DFT results

Q: What does RPBE//rev-vdW-DF2 give for the reaction BH* → B* + H* on Rh(111) precovered with 13.9 F per nm² (1.01 nm² cell) (remark: not checked against measurements; an adsorbed state may be short-lived; an adsorbed atom has sunk below the surface)?
A: The energy change of the surface reaction, each species adsorbed on its own is 1.39 eV.

Task: estimate the PBEsol ΔSCF on HSE06 geometries result for an O atom (bonded to 4 Al at 1.85 to 1.97 Å; 2.2 Å from the defect's centre; 2.6 Å into the amorphous Al2O3 from the interface at the Ga face (0001) of Al0.25Ga0.75N) at an O vacancy (charge 0; 0.8 Å into the amorphous Al2O3 from the interface at the Ga face (0001) of Al0.25Ga0.75N) in a stack of Al2O3 on Al0.25Ga0.75N(0001) (remark: atoms' shifts narrowly missed their lab check; one small model of the interface; the glass has partly ordered).
Answer: ΔE_B(O 1s) referenced to the average line position inside the a-Al2O3 layer without the defect 0.89 eV, O 1s ΔBE (initial-state part, ref. mean BE inside a-Al2O3 without the defect) 1.12 eV and O 1s CLS, screening part (ref. mean line inside defect-free a-Al2O3) -0.23 eV